First-principles data

According to PBEsol, the band of the O-H stretch of hydrogen-bonded OH bonded to Hf and Si (one mode per cell) at the reacting site after the step Ge-O-H* + HfCl4 → Ge-O-HfCl3* + HCl (earlier: GeCl4 binds at O-H and loses Cl as HCl, then H2O replaces the grafted group's Cl with OH, releasing HCl (three times)) on α-cristobalite SiO2(101) surface with 4.9 single silanol groups per nm² (simulation cell of 1.6 nm²) (remark: not checked against measurements; the product may have lower forms) has an absolute IR intensity A per cell (E-field perpendicular to the surface) of 3.3 km/mol.
At the rev-vdW-DF2 level, the band of the skeletal bend at N bonded to two Ag and two C (mixed with the rock of CH3 bonded to N; one mode per cell) at the reacting site after the step SiMe3(NMe2) → SiMe3* + NMe2* on bare Ag(111) (1.2 nm² cell) (remark: not checked against measurements; the product may have lower forms) shows an absolute IR intensity A per cell (E-field perpendicular to the surface) of 0.1 km/mol.
At the rev-vdW-DF2 level, the band of the symmetric Ti-O stretch of OH bonded to three Ti (mixed with the Ti-O stretch of O bonded to three Ti; the higher in wavenumber of 2 such; 3 modes per cell) on TiN(111) terminated by a full O layer in the next N positions, with H bound to one O in three (simulation cell of 0.9 nm²) (remark: not checked against measurements; an idealized termination) shows an absolute IR intensity A per cell (E-field perpendicular to the surface) of 0.0 km/mol.
At the r2SCAN+rVV10 level, the band of the antisymmetric deformation of CH3 bonded to O (4 modes per cell) at the reacting site after the step N-H* + Si(nPr)(OMe)3 → N-Si(nPr)(OMe)2* + MeOH on (0001) surface of β-Si3N4 bearing 6.0 NH2 and 6.0 NH per square nanometer (simulation cell of 1.5 nm²) (remark: not checked against measurements; the product may have lower forms) shows an absolute IR intensity A per cell (E-field perpendicular to the surface) of 4.5 km/mol.